DFT results

1. bare Mo(110), surface Mo atom (bonded to H and 10 Mo; level with the adsorbate-free surface's top heavy atom; one of 2 alike) beside reacted Mo(C6H6)2 (split into C12H11Mo (on Mo) and H (on Mo)), coverage 0.89 per nm²: r2SCAN on r2SCAN+rVV10 geometries (remark: other products may be lower) net Bader charge of the molybdenum atom in the ground state 0.11 e, Mo Bader charge (core-hole state, incl. hole charge) -0.33 e